Calculated properties

We ran ωB97M-V//ωB97X-D3(BJ) on gaseous BrCN (name: cyanogen bromide) and found that its Br-centred 4p character of the orbital holding the additional electron in the structurally relaxed anion is 52 %, its C-centred 2s character of the orbital holding the additional electron in the structurally relaxed anion is 24 %, its C-centred 2p character of the orbital holding the additional electron in the structurally relaxed anion is 13 %, its N-centred 2p character of the orbital holding the additional electron in the structurally relaxed anion is 4 %, its proportion of the added electron's orbital lying outside the occupied shells of the free atoms at the optimized anion geometry is 5 % and its RMS radius of the excess-electron orbital in the relaxed anion is 1.8 Å.
When gaseous BFBr (name: bromofluoroboron) is calculated with ωB97M-V//ωB97X-D3(BJ), the Br-centred 4p character of the orbital holding the additional electron in the structurally relaxed anion is 42 %, the B-centred 2s character of the orbital holding the additional electron in the structurally relaxed anion is 33 %, the B-centred 2p character of the orbital holding the additional electron in the structurally relaxed anion is 17 %, the proportion of the added electron's orbital lying outside the occupied shells of the free atoms at the optimized anion geometry is 5 % and the RMS radius of the excess-electron orbital in the relaxed anion is 2.0 Å.
We ran ωB97M-V//ωB97X-D3(BJ) on gaseous SiClBr3 (name: tribromochlorosilane) and found that its Br-centred 4p character of the orbital holding the additional electron in the structurally relaxed anion is 45 %, its Si-centred 3s character of the orbital holding the additional electron in the structurally relaxed anion is 30 %, its Si-centred 3p character of the orbital holding the additional electron in the structurally relaxed anion is 16 % and its RMS radius of the excess-electron orbital in the relaxed anion is 2.4 Å.
When gaseous GeBr3 (name: tribromogermyl radical) is calculated with ωB97M-V//ωB97X-D3(BJ), the Br-centred 4p character of the orbital holding the additional electron in the structurally relaxed anion is 56 %, the Ge-centred 4s character of the orbital holding the additional electron in the structurally relaxed anion is 23 %, the Ge-centred 4p character of the orbital holding the additional electron in the structurally relaxed anion is 20 % and the RMS radius of the excess-electron orbital in the relaxed anion is 2.3 Å.